Computed values

crystal, symmetry, functional, "computed direct bandgap Eg,dir (G0W0 with SOC) [eV]", computed energy of the minimum direct gap above Eg in G₀W₀ with SO coupling [eV]
Bi4Ag3La3, I-43d, G0W0 from r2SCAN (with r2SCAN's spin-orbit coupling added), 0.72, 0.19
Cd4SiSe6, Cc, G0W0 from r2SCAN (with r2SCAN's spin-orbit coupling added), 2.05, 0.00
MgSnP2, I-42d, G0W0 from r2SCAN (with r2SCAN's spin-orbit coupling added), 2.32, 0.00
Na2AuSb, Cmcm, G0W0 from r2SCAN (with r2SCAN's spin-orbit coupling added), 0.86, 0.13
Ga2BiSe4, P4/nnc, G0W0 from r2SCAN (with r2SCAN's spin-orbit coupling added), 2.54, 0.14
W3MoSe8, P-6m2, G0W0 from r2SCAN (with r2SCAN's spin-orbit coupling added), 1.51, 0.20
BeCd3Se4, P-43m, G0W0 from r2SCAN (with r2SCAN's spin-orbit coupling added), 2.26, 0.00
BeZnTe2, P-4m2, G0W0 from r2SCAN (with r2SCAN's spin-orbit coupling added), 2.98, 0.24
Pb3K2I8, C2/m, G0W0 from r2SCAN (with r2SCAN's spin-orbit coupling added), 3.73, 0.14
beta-BiKS2, -, G0W0 from r2SCAN (with r2SCAN's spin-orbit coupling added), 2.11, 0.33
Zn3In2Se6, R3, G0W0 from r2SCAN (with r2SCAN's spin-orbit coupling added), 2.09, 0.00
chalcopyrite MgSiAs2, -, G0W0 from r2SCAN (with r2SCAN's spin-orbit coupling added), 2.08, 0.00
NiC4O4, Pa-3, G0W0 from r2SCAN, 6.38, 0.00
monoclinic AgSbS2, C2/c, G0W0 from r2SCAN (with r2SCAN's spin-orbit coupling added), 2.13, 0.13
orthorhombic Mo3Al2O12, -, G0W0 from r2SCAN (with r2SCAN's spin-orbit coupling added), 6.64, 0.05
Hg3BeTe4, I-42m, G0W0 from r2SCAN (with r2SCAN's spin-orbit coupling added), 0.64, 0.00